Simulation summary

According to DFT-HSE06, the F interstitial (Fᵢ) in monoclinic ZrO₂ (with the pure elements as reservoirs) (remark: a lower state may be missing; the guest may have taken a host atom's site; not checked against measurements) has a formation energy at the VBM for charge state +3 of -4.01 eV and a formation energy at the VBM for charge state +1 of -2.34 eV.

At the r²SCAN+rVV10 with HSE06 band edges level, the Mo interstitial (Moᵢ) in AlSb (aluminum antimonide) (in the growth that favours it most, with chemical potentials relative to the elements of -0.18 eV for Mo) (remark: a lower state may be missing; not checked against measurements) shows a formation energy at the VBM for charge state +2 of 2.13 eV, a formation energy at the VBM for charge state +1 of 2.29 eV, a formation energy at the VBM for charge state 0 of 2.87 eV, a formation energy at the VBM for charge state -1 of 4.73 eV, a formation energy at the VBM for charge state -2 of 7.01 eV and a formation energy with the Fermi level at midgap of 2.87 eV.

At the r²SCAN with HSE06 band edges level, the N interstitial (Nᵢ) in alpha-quartz SiO₂ (in the growth that favours it most, with chemical potentials relative to the elements of -1.03 eV for N) (remark: a lower state may be missing; an unsure finite-size correction; not checked against measurements) shows a formation energy at the VBM for charge state +3 of 1.85 eV and a formation energy at the VBM for charge state -3 of 22.98 eV.

According to r²SCAN+rVV10 with HSE06 band edges, Fe on Mo's site in 3R-MoS2 in R3m (in the growth that favours it most, with chemical potentials relative to the elements of -0.44 eV for Fe and -1.71 eV for Mo) (remark: an unsure finite-size correction; not checked against measurements) has a formation energy at the VBM for charge state -3 of 5.58 eV.

According to r²SCAN+rVV10 with HSE06 band edges, W on B's site in h-BN in P63/mmc (in the growth that favours it most, with chemical potentials relative to the elements of 0 eV for W and -1.75 eV for B) (remark: not converged with the cell's size; not checked against measurements) has a formation energy at the VBM for charge state +1 of 3.12 eV, a formation energy at the VBM for charge state 0 of 6.18 eV, a formation energy at the VBM for charge state -1 of 9.96 eV, a formation energy at the VBM for charge state -2 of 15.40 eV and a formation energy with the Fermi level at midgap of 5.88 eV.

At the r²SCAN+rVV10 with HSE06 band edges level, the Ta interstitial (Taᵢ) in ordered InAs₀.₂₅P₀.₇₅ in P4̄3m (an ordered alloy, in the growth that favours it most, with chemical potentials relative to the elements of -1.38 eV for Ta) (remark: a lower state may be missing; an unsure finite-size correction; not checked against measurements) shows a formation energy at the VBM for charge state +5 of 2.45 eV, a formation energy at the VBM for charge state +4 of 2.67 eV and a formation energy at the VBM for charge state +3 of 3.05 eV.

At the r²SCAN with HSE06 band edges + a hydrogenic model with r²SCAN's band mass level, the Na interstitial (Naᵢ) in zinc-blende Ge₀.₅Si₀.₅ in F4̄3m (in the growth that favours it most, with chemical potentials relative to the elements of -0.42 eV for Na) (remark: a lower state may be missing; not checked against measurements) shows a formation energy at the VBM for charge state 0 of 2.34 eV.

According to r²SCAN with HSE06 band edges + a hydrogenic model with r²SCAN's band mass, P on the Ti site (P_Ti) in anatase (TiO₂) (in the growth that favours it most, with chemical potentials relative to the elements of 0 eV for P and -3.21 eV for Ti) (remark: not checked against measurements) has a formation energy at the VBM for charge state 0 of 2.27 eV.

At the DFT-HSE06 level, Cu on the Y site (Cu_Y) in cubic Y₂O₃ (on the 8a site with 6 O neighbours at a mean 2.28 Å, with the pure elements as reservoirs) (remark: a hybrid suits this metal reservoir poorly; not checked against measurements) shows a formation energy at the VBM for charge state -2 of 14.93 eV.

At the r²SCAN with HSE06 band edges level, the Pd interstitial (Pdᵢ) in GaN (gallium nitride) (in the growth that favours it most, with chemical potentials relative to the elements of -1.05 eV for Pd) (remark: a lower state may be missing; an unsure finite-size correction; not checked against measurements) shows a formation energy at the VBM for charge state +3 of 5.16 eV.

At the r²SCAN with HSE06 band edges + a polaron self-interaction correction level, Al on the Hf site (Al_Hf) in m-HfO₂ (in the growth that favours it most, with chemical potentials relative to the elements of -6.62 eV for Al and -9.21 eV for Hf) (remark: not checked against measurements) shows a formation energy at the VBM for charge state 0 of 2.62 eV.

At the r²SCAN+rVV10 with HSE06 band edges level, Co on Al's site in In3AlAs4 in P-43m (an ordered alloy, in the growth that favours it most, with chemical potentials relative to the elements of -0.22 eV for Co and -0.85 eV for Al) (remark: not checked against measurements) shows a formation energy at the VBM for charge state +2 of 2.22 eV, a formation energy at the VBM for charge state -1 of 1.96 eV, a formation energy at the VBM for charge state -2 of 3.58 eV and a formation energy with the Fermi level at midgap of 1.44 eV.